Computed values

## NaSr₂AcTe₂Se₂ (P2/m), +3% uniaxial strain along [010]
PET-OMat-S (machine-learned potential) results
energy relative to the unstrained cell: 5.133 meV/atom
uniaxial stress, positive in tension: 1.594 GPa

## B2 CoGa (Pm-3m), -1% uniaxial strain along [001]
r2SCAN meta-GGA results
energy relative to the unstrained cell: 0.581 meV/atom
uniaxial stress, positive in tension: -1.560 GPa

## In₃BN₃P (P3m1), +2% biaxial strain in the (11-20) plane
r2SCAN meta-GGA results
energy relative to the unstrained cell: 10.32 meV/atom
mean in-plane stress, positive in tension: 5.524 GPa

## Al4N3P (Pm), +3% biaxial strain in the (001) plane
r2SCAN meta-GGA results
energy relative to the unstrained cell: 20.75 meV/atom
mean in-plane stress, positive in tension: 8.618 GPa

## hafnia (HfO₂) (Pca2₁), +1% uniaxial strain along [100], other dimensions held
r2SCAN meta-GGA results
energy relative to the unstrained cell: 1.304 meV/atom
uniaxial stress, positive in tension: 3.663 GPa

## zinc blende aluminium phosphide (F-43m), -1.6% biaxial strain in the (111) plane
DFT-LDA results
energy relative to the unstrained cell: 6.371 meV/atom
mean in-plane stress, positive in tension: -3.225 GPa

## K₃Na₆As₂P (Immm), -3% biaxial strain in the (010) plane
GGA-PBEsol results
energy relative to the unstrained cell: 5.973 meV/atom
mean in-plane stress, positive in tension: -1.378 GPa

## ordered MgSe₀.₂Te₀.₈ (I-4m2), -2% biaxial strain in the (001) plane
PET-OMAD-S (machine-learned potential) results
energy relative to the unstrained cell: 2.782 meV/atom
mean in-plane stress, positive in tension: -0.721 GPa

## In2Al3PAs4 (I-4m2), +2.4% shear strain between [001] and [100]
PET-MAD-S 1.6 (machine-learned potential) results
energy relative to the unstrained cell: 2.027 meV/atom
shear stress: 1.105 GPa

## Y2ScInN4 (P4/mmm), +3% biaxial strain in the (001) plane
vdW-DF3-opt1 results
energy relative to the unstrained cell: 24.27 meV/atom
mean in-plane stress, positive in tension: 9.228 GPa

## Ag2BiAsO6 (C2), +2.4% uniaxial strain along [100], other dimensions held
r²SCAN+SOC results
energy relative to the unstrained cell: 5.206 meV/atom
uniaxial stress, positive in tension: 4.938 GPa

## Ba₂SrPbSe₄ (P2/m), +2.25% biaxial strain in the (001) plane, other dimensions held
PET-OMat-S (machine-learned potential) results
energy relative to the unstrained cell: 8.964 meV/atom
mean in-plane stress, positive in tension: 1.802 GPa

## Si₃GeSn₂ (I-4m2), +3% biaxial strain in the (001) plane, other dimensions held
r2SCAN meta-GGA results
energy relative to the unstrained cell: 20.63 meV/atom
mean in-plane stress, positive in tension: 4.176 GPa

## Tl₂Ga₂Se₃Te (R3m), +1.6% biaxial strain in the (0001) plane
PET-OMat-S+D3(BJ) (machine-learned potential) results
energy relative to the unstrained cell: 3.299 meV/atom
mean in-plane stress, positive in tension: 1.126 GPa

## palladium (Pd) (Fm-3m), +0.8% uniaxial strain along [111]
EAM (force field) results
energy relative to the unstrained cell: 0.512 meV/atom
uniaxial stress, positive in tension: 1.398 GPa

## 2H-SiC (P63mc), +1% uniaxial strain along [11-20], other dimensions held
GFN1-xTB (tight binding) results
energy relative to the unstrained cell: 1.379 meV/atom
uniaxial stress, positive in tension: 3.876 GPa

## GeSiO4 (Cmmm), +1.6% biaxial strain in the (010) plane
GGA-PBEsol results
energy relative to the unstrained cell: 10.04 meV/atom
mean in-plane stress, positive in tension: 11.42 GPa

## Ga₄AsPSb₂ (I-4), +0.5% uniaxial strain along [100]
PET-OMAD-S (machine-learned potential) results
energy relative to the unstrained cell: 0.120 meV/atom
uniaxial stress, positive in tension: 0.320 GPa

## SrAg5 (P6/mmm), +3% biaxial strain in the (11-20) plane
CHGNet 0.3.0 (machine-learned potential) results
energy relative to the unstrained cell: 7.750 meV/atom
mean in-plane stress, positive in tension: 1.857 GPa

## Ga₂TaAsO₈ (Cmmm), -1.2% biaxial strain in the (010) plane
GGA-PBEsol results
energy relative to the unstrained cell: 5.633 meV/atom
mean in-plane stress, positive in tension: -7.505 GPa

## Sn₂PbSi₅ (P-42m), -2.25% uniaxial strain along [001], other dimensions held
PET-MAD-S 1.6 (machine-learned potential) results
energy relative to the unstrained cell: 3.929 meV/atom
uniaxial stress, positive in tension: -2.171 GPa

## NaBC (P6₃/mmc), +3% biaxial strain in the (0001) plane, other dimensions held
PET-OMat-S (machine-learned potential) results
energy relative to the unstrained cell: 27.35 meV/atom
mean in-plane stress, positive in tension: 14.26 GPa

## chalcopyrite ZnSnAs2 (I-42d), -0.5% biaxial strain in the (001) plane
optPBE-vdW results
energy relative to the unstrained cell: 0.343 meV/atom
mean in-plane stress, positive in tension: -0.385 GPa

## wurtzite aluminum nitride, +1.5% shear strain between [1-100] and [11-20]
PET-OMat-S (machine-learned potential) results
energy relative to the unstrained cell: 0.932 meV/atom
shear stress: 1.871 GPa